Computed values

DFT-PBEsol predicts that tetragonal Cu6MnTa [P4/mmm] (remark: doubtful: the cell is unstable against strain in DFT) has an elastic constant C11 of 159.3 GPa, an elastic constant C12 of 179.6 GPa, an elastic constant C13 of 129.2 GPa, an elastic constant C33 of 247.5 GPa and an elastic constant C44 of 92.49 GPa.
MACE-MPA-0 (machine-learned potential) gives tetragonal Ga4SbSe3 [I4/mmm] an elastic constant C11 of 108.6 GPa, an elastic constant C12 of 24.41 GPa, an elastic constant C13 of 25.40 GPa, an elastic constant C33 of 115.2 GPa and an elastic constant C44 of -4.30 GPa.
SevenNet-0 (machine-learned potential) predicts that trigonal Pt2Ge3 [P-3m1] (remark: doubtful: the cell is unstable against strain in DFT) has an elastic constant C11 of 136.2 GPa, an elastic constant C12 of 136.5 GPa, an elastic constant C13 of 109.5 GPa, an elastic constant C33 of 153.4 GPa and an elastic constant C44 of 17.76 GPa.
PET-OMAD-S (machine-learned potential) predicts that rhombohedral SbGa3P2As2 [R3m] has an elastic constant C11 of 79.29 GPa, an elastic constant C12 of 61.77 GPa, an elastic constant C13 of 28.04 GPa, an elastic constant C33 of 107.8 GPa and an elastic constant C44 of -147.5 GPa.
PET-OMAD-S+D3(BJ) (machine-learned potential) predicts that tetragonal CClN [I4mm] (P = 1.5 GPa) has an elastic constant C11 of 13.25 GPa, an elastic constant C12 of 16.61 GPa, an elastic constant C13 of 7.74 GPa, an elastic constant C33 of 105.1 GPa and an elastic constant C44 of -1.65 GPa.
SevenNet-l3i5 (machine-learned potential) gives cubic Ta3Zr [Fm-3m] (at the lattice parameters of TiTa3) an elastic constant C11 of 209.8 GPa, an elastic constant C12 of 185.7 GPa and an elastic constant C44 of -5.58 GPa.
DFT-PBEsol predicts that ScAsS4 [I-4] (remark: doubtful: the cell is unstable against strain in DFT) has an elastic constant C11 of 29.52 GPa, an elastic constant C12 of 14.24 GPa, an elastic constant C13 of 7.56 GPa, an elastic constant C33 of 14.88 GPa and an elastic constant C44 of 10.68 GPa.
MACE-MPA-0 (machine-learned potential) gives trigonal PbHg2S3 [P-3m1] an elastic constant C11 of 77.99 GPa, an elastic constant C12 of 62.78 GPa, an elastic constant C13 of 50.24 GPa, an elastic constant C33 of 90.45 GPa and an elastic constant C44 of 4.47 GPa.
MACE-MPA-0 (machine-learned potential) predicts that YSb2 [P4/nmm] (on the lattice of USb2) has an elastic constant C11 of 99.17 GPa, an elastic constant C12 of 74.57 GPa, an elastic constant C13 of 42.42 GPa, an elastic constant C33 of 100.5 GPa and an elastic constant C44 of -41.34 GPa.
DFT-HSE06 predicts that tetragonal Al4W [I4/m] (remark: doubtful: the cell is unstable against strain in DFT) has an elastic constant C11 of 123.2 GPa, an elastic constant C12 of 196.9 GPa, an elastic constant C13 of 93.33 GPa, an elastic constant C33 of 229.6 GPa and an elastic constant C44 of 44.48 GPa.
MACE-MPA-0 (machine-learned potential) gives hexagonal PtCaSe3 [P6_3/mmc] (remark: doubtful: it relaxed to a cell whose proportions differ from the given one's by over 8%) an elastic constant C11 of 38.04 GPa, an elastic constant C12 of 92.09 GPa, an elastic constant C13 of 42.56 GPa, an elastic constant C33 of 91.19 GPa and an elastic constant C44 of -40.43 GPa.
PET-OMat-S (machine-learned potential) gives rhombohedral SnAg6 [R-3m] an elastic constant C11 of 125.6 GPa, an elastic constant C12 of 68.60 GPa, an elastic constant C13 of 53.49 GPa, an elastic constant C33 of 138.7 GPa and an elastic constant C44 of 12.38 GPa.
SevenNet-0 (machine-learned potential) gives cubic TlPtPdZr [F-43m] an elastic constant C11 of 133.4 GPa, an elastic constant C12 of 146.7 GPa and an elastic constant C44 of 42.47 GPa.
DFT-PBEsol predicts that hexagonal Al3Ga2PdZn3 [P-62m] (remark: doubtful: the cell is unstable against strain in DFT) has an elastic constant C11 of 117.2 GPa, an elastic constant C12 of 93.99 GPa, an elastic constant C13 of 81.52 GPa, an elastic constant C33 of 72.24 GPa and an elastic constant C44 of -27.67 GPa.
DFT-r2SCAN gives tetragonal CuNb [P4/nmm] (remark: doubtful: the cell is unstable against strain in DFT) an elastic constant C11 of 128.3 GPa, an elastic constant C12 of 226.1 GPa, an elastic constant C13 of 133.0 GPa, an elastic constant C33 of 274.0 GPa and an elastic constant C44 of 48.62 GPa.
SevenNet-l3i5 (machine-learned potential) predicts that TaNbCo4Al2 [P4/mmm] has an elastic constant C11 of 258.7 GPa, an elastic constant C12 of 125.4 GPa, an elastic constant C13 of 194.7 GPa, an elastic constant C33 of 186.9 GPa and an elastic constant C44 of 66.76 GPa.
PET-OMAD-S (machine-learned potential) gives cubic AlAg [P2_13] an elastic constant C11 of 84.34 GPa, an elastic constant C12 of 101.2 GPa and an elastic constant C44 of 6.47 GPa.
PET-OMat-S (machine-learned potential) predicts that trigonal Ga4NAsSb2 [P3m1] has an elastic constant C11 of -17.44 GPa, an elastic constant C12 of 133.1 GPa, an elastic constant C13 of 32.64 GPa, an elastic constant C33 of 110.1 GPa and an elastic constant C44 of 20.25 GPa.
DFT-PBEsol gives rhombohedral TiSrO3 [R3c] (remark: doubtful: the cell is unstable against strain in DFT) an elastic constant C11 of 127.1 GPa, an elastic constant C12 of 288.5 GPa, an elastic constant C13 of 78.55 GPa, an elastic constant C33 of 272.5 GPa and an elastic constant C44 of 44.44 GPa.
PET-OMat-S (machine-learned potential) predicts that hexagonal TlCu6Pt [P-6m2] has an elastic constant C11 of 77.99 GPa, an elastic constant C12 of 210.8 GPa, an elastic constant C13 of 99.79 GPa, an elastic constant C33 of 211.0 GPa and an elastic constant C44 of 23.80 GPa.
PET-OMat-S (machine-learned potential) predicts that tetragonal CuIrW [I4mm] has an elastic constant C11 of 169.3 GPa, an elastic constant C12 of 335.0 GPa, an elastic constant C13 of 212.6 GPa, an elastic constant C33 of 402.1 GPa and an elastic constant C44 of 128.2 GPa.
PET-OMat-S (machine-learned potential) gives tetragonal CoV6Si7 [P4/mmm] (remark: doubtful: the cell is unstable against strain in DFT) an elastic constant C11 of 265.9 GPa, an elastic constant C12 of 93.39 GPa, an elastic constant C13 of 153.7 GPa, an elastic constant C33 of 259.4 GPa and an elastic constant C44 of 65.15 GPa.
MACE-MPA-0 (machine-learned potential) gives tetragonal InCu2U2 [P4/mbm] (remark: not the ground state) an elastic constant C11 of 56.66 GPa, an elastic constant C12 of 133.2 GPa, an elastic constant C13 of 58.01 GPa, an elastic constant C33 of 150.0 GPa and an elastic constant C44 of 47.23 GPa.
MACE-MPA-0 (machine-learned potential) gives rhombohedral Au4AgPt2Ru [R-3m] an elastic constant C11 of 240.0 GPa, an elastic constant C12 of 142.8 GPa, an elastic constant C13 of 102.7 GPa, an elastic constant C33 of 262.7 GPa and an elastic constant C44 of 18.19 GPa.